KMgAs (space group P4/nmm) was studied in DFT-HSE06, where its computed lowest direct bandgap equals 2.06 eV and its computed SOC-corrected band gap equals 1.92 eV. Sr6Cr2Ge3WO18 (space group P-3m1) was studied in DFT-r2SCAN, where its shear modulus G equals 116 GPa and its tensile modulus equals 287 GPa. NiPb (space group P4/nmm) was studied in DFT-r2SCAN, where its cell volume per atom equals 20.8 Å3/atom. H_i in Ta6WN7 (space group P-6) was studied in DFT-r2SCAN, where its binding energy Eb of one inserted H atom equals -1.54 eV, its volume change on inserting one H atom equals 2.8 Å³ and its total magnetic moment of the cell with one extra H atom relative to the pristine cell equals 0.00 μ_B. BaPtAu4 (space group P-6m2) was studied in DFT-r2SCAN, where its net magnetization equals 0.00 μ_B/atom. Cr2B9P13 (space group P3m1) was studied in DFT-r2SCAN, where its heat of formation equals -0.43 eV/atom. A (101) slab of MgHfZr4N6 (space group C2/m) was studied in DFT-r2SCAN, where its work function Φ equals 2.08 eV. Within DFT-r2SCAN, CaNiSi2 (space group Cmcm) is found to have a shear modulus G of 59 GPa and a tensile modulus of 148 GPa. K2CuBi (space group Cmcm) was studied in HSE06 with spin-orbit coupling, where its computed band gap Eg equals 1.10 eV. Within DFT-r2SCAN, NiAs-type MgTe is found to have an ε∞ (r2SCAN) of 7.60. HfNb5Ge6Sb5Te (space group P4mm) was studied in DFT-r2SCAN, where its net magnetization equals 0.00 μ_B/atom. RaCu2ThS4 (space group Cm) was studied in DFT-r2SCAN, where its net magnetization equals 0.00 μ_B/atom. La3Pd4H12 (space group Im-3m) was studied in DFT-r2SCAN, where its crystallographic density Dx equals 6.59 g/cm^3, its ΔE vs. competing phases equals 47 meV/atom, its cohesive energy equals 3.46 eV/atom and its DOS at EF equals 0.19 per eV per atom. Ca3CuAu6Ge4 (space group Imm2) was studied in DFT-r2SCAN, where its net magnetization equals 0.00 μ_B/atom. Li_i in SmAlO3 (space group Pnma) was studied in r2SCAN, against HSE06's band edges (remark: 4f levels left out), where its donor ionization energy equals 0.59 eV and its trap depth of the deepest defect level, relative to the nearest band edge equals 0.59 eV. CrVO3 (space group R32) was studied in r2SCAN+U, where its net magnetization equals 0.00 μ_B/atom. A (11-2) slab of Nd2Re3B6 (space group C2/c) was studied in DFT-r2SCAN, where its surface formation energy equals 2.06 J m-2. Within DFT-r2SCAN, InAl2P3 (space group Cmc21) is found to have a bulk elastic modulus of 83 GPa. AlSi7C7N (space group Pmn21) was studied in r2SCAN+rVV10, where its crystallographic density Dx equals 3.23 g/cm^3, its ΔE vs. competing phases equals 19 meV/atom and its cohesive energy equals 6.49 eV/atom. Ta6WFe6 (space group R-3m) was studied in DFT-r2SCAN, where its computed band gap Eg equals 0.00 eV. Within DFT-r2SCAN, Ti3Te2O12 (space group P312) is found to have a cell volume per atom of 11.4 Å3/atom. IrTa3W2CN3 (space group Pmm2) was studied in DFT-PBEsol, where its net magnetization equals 0.00 μ_B/atom. Tl3VO4 (space group P63) was studied in DFT-r2SCAN, where its cell volume per atom equals 21.5 Å3/atom. Within DFT-r2SCAN, Ni4SnGe (space group Pmn21) is found to have a heat of formation of -0.15 eV/atom.